crystal	symmetry	system	functional	remark	result
Al4 Co3	R-3m	(0001) surface, 6.4-Å-thick slab	LDA	-	electron work function 4.34 eV
Pd4 Zn5 Zr1	P4/mmm	(110) surface, 8.7-Å-thick slab	r2SCAN	-	mean nearest-neighbour distance 2.607 angstrom; extent of the slab's atomic coordinates along the surface normal 6.687 angstrom; shortest interatomic contact 2.536 angstrom
As5 Cu6 Sr2	I4/mmm	(101) surface, 8.2-Å-thick slab	r2SCAN	-	theoretical band gap 0.00 eV
Cu2HgSnS2Se2	Fmm2	-	PET-OMat-S (machine-learned potential)	-	Hill shear modulus 20.91 GPa; E_Hill 55.82 GPa; Poisson's ratio (Voigt–Reuss–Hill average) 0.335
Co3 Ir1 Nb2	P6₃/mmc	(10-10) surface, 12.3-Å-thick slab	r2SCAN+rVV10	-	density of states within about 0.2 eV of the Fermi energy 1.175 states/eV per atom
Ag1 Cu1 In1 Mg1	F-43m	(110) surface, 6.9-Å-thick slab	TM	doubtful: it includes the strain energy of another functional's geometry	surface energy γ 1.10 J/m²
Co1 Ni2 Pt1	P4mm	(110) surface, 7.4-Å-thick slab	HSE06	-	magnetization M 1.06 Bohr magnetons per atom
Al1 Ga3 Ir4	P4/mmm	neutral aluminum on the gallium site (AlGa) (site 2 of 2), periodic cell with 32 atoms	r2SCAN	-	density of states within about 0.4 eV of the Fermi energy 0.289 states/eV per atom